Calculated properties

Crystal & Symmetry & Case & Functional & Remark & ΔE$_{sub}$ [eV] \\
\hline
CuAgYCa & F$\bar{4}$3m & Pb$_{Ag}$, 1 out of 8 & PET-OMat-S (machine-learned potential) & - & -0.45 \\
NbMnPt14 & P4/mmm & Pd substituting for Pt (site 1 of 5), 1 in 28 & DFT (r2SCAN) & doubtful: it includes the strain energy of another functional's geometry & -0.24 \\
dreyerite (bismuth orthovanadate) & - & Br$_{O}$, 1 out of 24 & DFT (PBEsol) & - & 3.57 \\
ZnSrSi & P6$_{3}$/mmc & Ge$_{Si}$, 1 out of 8 & DFT (PBEsol) & - & -0.28 \\
Zn$_{3}$AgLa$_{4}$ & P4/mmm & Zr$_{La}$ (next to 4 Ag, 6 La and 4 Zn), 1 out of 16 & DFT-LDA & doubtful: it includes the strain energy of another functional's geometry & 0.51 \\
TaS2 & R-3m & In substituting for Ta, 1 in 8 & DFT-LDA & doubtful: it includes the strain energy of another functional's geometry & 3.17 \\
Sr2CuSi2O7 & P-421m & Bi substituting for Cu, 1 in 4 & DFT (r2SCAN) & - & 0.20 \\
tetragonal CuSrO$_{2}$ & - & Sn$_{Cu}$, 1 out of 8 & PET-OMAD-S (machine-learned potential) & - & -0.92 \\
InGa4AlP6 & C2 & Mg substituting for In, 1 in 4 & DFT-LDA & doubtful: it includes the strain energy of another functional's geometry & 0.33 \\
NbHf$_{4}$C$_{2}$N$_{3}$ & Cm & H$_{C}$ (site 1 of 2), 1 out of 6 & BEEF-vdW & doubtful: it includes the strain energy of another functional's geometry & 1.78 \\
GaMo$_{6}$Si & Pm$\bar{3}$ & In$_{Si}$, 1 out of 4 & hybrid DFT (HSE06) & - & 2.21 \\
germanium(IV) selenide (GeSe$_{2}$) & I$\bar{4}$2d & Zn$_{Ge}$, 1 out of 10 & DFT (PBEsol) & doubtful & 1.04 \\